Computed values

P on Mo's site in free-standing monolayer 2H-MoS2
functional: r2SCAN+rVV10
remark: not checked against measurements
formation energy when neutral (from black P and bcc Mo): 5.34 eV

Se_S/V_S complex (vacancy on the opposite side of the layer) in free-standing monolayer 2H-WS₂
functional: DFT-HSE06
remark: a lower bound, as the guest's own compounds aren't counted; not checked against measurements
zero-charge defect formation energy, tungsten-rich growth conditions, solid Se as reference phase: 0.78 eV
zero-charge defect formation energy, sulfur-rich growth conditions, solid Se as reference phase: 3.52 eV

Hf on Mo's site beside an adatom of H in free-standing monolayer 2H-MoSe2
functional: rev-vdW-DF2
remark: the same atoms are lower as another defect; a lower bound, as the guest's own compounds aren't counted; not checked against measurements
Mo-rich formation energy of the neutral defect, with Hf and H chemical potentials set by hcp Hf and gaseous H₂: 0.07 eV
Se-rich formation energy of the neutral defect, with Hf and H chemical potentials set by hcp Hf and gaseous H₂: -1.78 eV